Computed values

formula & space group & case & method & remark & magnetization M [μB per atom] & experiment \\
\hline
Sn$_{2}$MoS$_{2}$Se$_{4}$ & P$\bar{3}$m1 & - & LDA & - & 0.0 & - \\
VClBr$_{3}$ & Pmn2$_{1}$ & under 2 GPa pressure & r2SCAN+D3(BJ) & - & 0.2 & - \\
BaVNiP$_{2}$ & I$\bar{4}$m2 & -0.8% (110) biaxial strain & r²SCAN & - & 0.2 & - \\
Co$_{4}$Mn$_{3}$Fe & Im$\bar{3}$m & - & r2SCAN+rVV10 & - & 2.1 & - \\
NiPtF$_{6}$ & R$\bar{3}$ & (10$\bar{1}$0) in-plane biaxial strain of +1.5%, no out-of-plane cell relaxation & B1WC & - & 0.2 & unstrained NiPtF6 (LiSbF6 type, R-3): saturation moment per atom 0.136 μB (4.2 K, magnetization vs 1/H) \\
YMn2Si2 & I4/mmm & on the lattice of ScMn2Si2 & r²SCAN & - & 0.8 & - \\
SbCoF$_{6}$ & R$\bar{3}$ & - & r²SCAN & - & 0.4 & - \\
CrFeSe$_{2}$ & P$\bar{4}$m2 & - & LDA+SOC & not the ground state & 0.6 & - \\
PdNi$_{4}$ & I4/m & - & PBEsol+SOC & - & 0.6 & - \\
Cu2MnSiSe2Te2 & Fmm2 & - & PBEsol+U & - & 0.6 & - \\
Ti$_{3}$Al$_{2}$ & R$\bar{3}$m & - & WC & - & 0.2 & - \\
EuAuGe & P-6m2 & - & GGA-PBEsol & - & 2.3 & - \\
Co4Zn & I4/m & at 12 GPa & LDA (VWN) & - & 1.1 & - \\
SrMnSnSb & Cmcm & - & GGA-PBEsol & - & 0.7 & - \\
FePdNi$_{4}$ & F$\bar{4}$3m & - & HSE & doubtful & 1.1 & - \\
Pt3Ni2 & C2/m & on the lattice of Rh3Ni2 & r²SCAN & - & 0.5 & - \\